According to HSE, interstitial O near the interface of amorphous SiO2 on amorphous InGaZnO4 (model 2) (0.4 Å into the amorphous SiO2 from interface 2, bonded to 2 O at charge +2, bonded to 1 Si + 2 Zn at charge -2) (remark: one site in one model; this method missed its lab check; includes rebonding) has a vertical transition level relative to the a-InGaZnO4 valence band maximum, q = +1 → 0 of 3.14 eV, a Franck-Condon relaxation energy in charge state 0 after the vertical transition from +1 of 1.85 eV, a vertical transition level relative to the a-InGaZnO4 valence band maximum, q = 0 → +1 of 0.11 eV, a Franck-Condon relaxation energy in charge state +1 after the vertical transition from 0 of 1.18 eV and a mass-weighted distortion ΔQ (+1/0) of 5.6 amu^½ Å.